1. Li2TlSbO4 [I-42m, No. 121], on the lattice of Li2TlAsO4: DFT-HSE06 calculated smallest direct gap 2.951 eV
2. In3AlAs2Sb2 [P3m1, No. 156], -2% uniaxial strain along [0001]: DFT-r2SCAN (remark: without LO-TO splitting) highest zone-center phonon 345 cm⁻¹
3. SrBi2O4 [R-3m, No. 166], +3% uniaxial strain along [11-20]: CAM-B3LYP calculated smallest direct gap 6.288 eV
4. Cr3WSb8 [P422], -3.6% biaxial strain in the (110) plane, other dimensions held: PET-OMat-S (machine-learned potential) (remark: without LO-TO splitting) highest zone-center phonon 290 cm⁻¹
5. Hg8SSe7 [P3m1, No. 156]: DFT-PBEsol (remark: without LO-TO splitting) highest zone-center phonon 246 cm⁻¹
6. Ca3Al [Pm-3m, No. 221]: DFT-r2SCAN (remark: doubtful) density of states within about 0.2 eV of the Fermi level 1.237 states/eV per atom
7. MgHg4SeTe4 [R3m, No. 160]: DFT-r2SCAN (remark: without LO-TO splitting) highest zone-center phonon 290 cm⁻¹
8. In5AlN4As2 [P3m1]: PET-MAD-S 1.6 (machine-learned potential) formation energy -0.16 eV per atom